Ti4Ni4Si3Ge (Pm) was studied in DFT (PBE), where its mean distance from Ge to its 9 nearest neighbours equals 2.530 Å and its mean distance from Si to its 9 nearest neighbours equals 2.491 Å. Within HSE06@PBE, the (0 1 0) surface of monoclinic LaNbO₄ (17.1 Å film) is found to have an electron affinity of 2.52 eV. Within DFT (PBEsol), the (101̄0) surface of ordered Ta₀.₅Nb₀.₅C (R3̄m) (4.5 Å film) is found to have a density of states within about 0.2 eV of the Fermi level of 0.486 states/eV per atom. Within DFT (r2SCAN), a (001) thin film of HfTa₂C₃ (about 10 Å thick ({110} on the underlying cubic axes), with W for the outermost Ta) is found to have a computed band gap of 0.00 eV. Within DFT (PBE), the (1 1 0) surface of Al₂Cu (Immm) (4.5 Å film) is found to have a surface energy of 0.78 J/m2. Within PBE+D3(BJ), a 2D sheet of ordered AlSe₀.₅S₀.₅ (P6₃mc) (1 layer) is found to have a mean distance to the nearest neighbour of 2.384 Å, a height between the outermost atoms of 4.819 Å and a lattice constant a of 3.638 Å. A neutral Zr vacancy (VZr) (site 3 of 3) in Hf₄Zr₃Sn (Pmm2) (32-atom cell, from the pure elements) was studied in DFT (PBE) (remark: doubtful: it includes the strain energy of another functional's geometry), where its defect formation energy equals 1.47 eV. Within DFT (PBEsol), TiTaCN (R3m) is found to have a lattice constant a of 3.066 Å, a lattice constant c of 15.08 Å, a density of 10.34 g/cm³, a mean distance to the nearest neighbour of 2.150 Å and a shortest distance between two atoms of 2.119 Å. The (0 0 1) surface of rock-salt GaN (Fm3̄m) (12.7 Å film) was studied in DFT (PBE) (remark: doubtful: it includes the strain energy of another functional's geometry), where its surface energy equals 0.82 J/m2. Within PET-MAD-S 1.6 (machine-learned potential), In4PN3 (P-43m) is found to have a volume of 17.8 Å³/atom. Neutral C in an interstitial position (Cᵢ) in rutile-type VF₂ (24-atom cell) was studied in LDA+U (remark: doubtful), where its net spin moment of the cell equals 20 μB and its largest spin moment on one atom equals 2.770 μB. Neutral N in an interstitial position (Nᵢ) in ordered Ta₀.₅Nb₀.₅P₂ (Cm) (36-atom cell) was studied in TPSS, where its computed gap between filled and empty levels equals 0.000 eV.